r²SCAN predicts that a sheet of HfPt₃S₈ in C2/m (1 layer) has an electron affinity of 5.14 eV.
PBEsol predicts that MgCd₃S₂Se₂(11-20) in R3m (4.2 Å film) has an electron affinity of 3.73 eV.
r2SCAN+D4 gives a sheet of Mg₂Al₂Se₃Te₂ in P-3m1 (2 layers) an electron affinity of 3.08 eV.
r2SCAN+D4 gives the (001) surface of Li2O in P42/mnm (13.8 Å film) an electron affinity of 1.42 eV.
HLE17 predicts that Rb₂CaBr₄(100) in C2/m (12.2 Å film) has an electron affinity of 1.84 eV.
LDA predicts that TlCdInBr₆(11-20) in P312 (14.0 Å film) has an electron affinity of 4.49 eV.
HSEsol gives SrBiO₂Br(110) in P2₁/m (10.8 Å film) an electron affinity of 2.47 eV.
TASK predicts that Ga₂Al₂P₃As(11-20) in P3m1 (9.7 Å film) has an electron affinity of 3.41 eV.
LDA gives a sheet of InAlS3 in Cmc21 (1 layer) an electron affinity of 4.83 eV.
PBEsol gives a sheet of LiO2Cl an electron affinity of 1.73 eV.
LDA predicts that aluminum telluride(010) in Cc (12.7 Å film) has an electron affinity of 3.95 eV.
HSE06 predicts that NaAg₂AsO₄(100) in I-42m (12.3 Å film) has an electron affinity of 4.79 eV.